Calculations on BaTi2AlO6 in Cm with HISS yield a calculated E_LUMO − E_HOMO of 2.944 eV and a largest local magnetic moment (spin contribution) of 0.777 μB.
Calculations on a Si-for-As substitution in InGa3P3As in R3m (1 out of 4) with HSE06 yield a calculated E_LUMO − E_HOMO of 0.000 eV.
Calculations on a Se-for-P substitution in In7P3As4 in R3 (1 out of 6) with LDA yield a calculated E_LUMO − E_HOMO of 0.000 eV.
Calculations on a Ni-for-Cu substitution in Sr2CuCrO3S in P4/nmm (25% Ni doping) with LDA (remark: doubtful: the moment doesn't fit the electron count, so bands are partly filled on this k-mesh) yield a calculated E_LUMO − E_HOMO of 0.000 eV.
Calculations on a neutral vacant As site (site 1 of 2) in Ga4AsSb3 in Cm (supercell of 32 atoms) with r2SCAN yield a calculated E_LUMO − E_HOMO of 0.000 eV.
Calculations on a neutral vacant Bi site in BaCaBiBr in R-3m (supercell of 32 atoms) with r2SCAN+D4 yield a calculated E_LUMO − E_HOMO of 0.000 eV.
Calculations on a Mo-for-Ti substitution in half-Heusler TiPtGe in F-43m (1 out of 8) with HSE06 yield a calculated E_LUMO − E_HOMO of 0.662 eV, a total spin magnetic moment of the cell of 2 μB and a largest local magnetic moment (spin contribution) of 1.639 μB.
Calculations on Rh substituting for Fe in epsilon-FeSi in P213 (1 in 32) with AM05 (remark: doubtful: the moment doesn't fit the electron count, so bands are partly filled on this k-mesh) yield a calculated E_LUMO − E_HOMO of 0.000 eV.
With mTASK, we obtain for a Ta-for-Ba substitution in Ba2LaRuO6 in R-3 (1 out of 6) a calculated E_LUMO − E_HOMO of 0.074 eV.
Calculations on CaMgSb2 in Pmmn with vdW-DF3-opt2 yield a calculated E_LUMO − E_HOMO of 0.000 eV.
Calculations on a Co-for-Sn substitution in kesterite-type copper zinc tin selenide (1 out of 5) with r2SCAN (remark: doubtful: the moment doesn't fit the electron count, so bands are partly filled on this k-mesh) yield a calculated E_LUMO − E_HOMO of 0.000 eV.
Calculations on a Hg-for-Ga substitution (site 4 of 5) in InGa5As3Sb3 in Cm (20% Hg doping) with N12 yield a calculated E_LUMO − E_HOMO of 0.000 eV.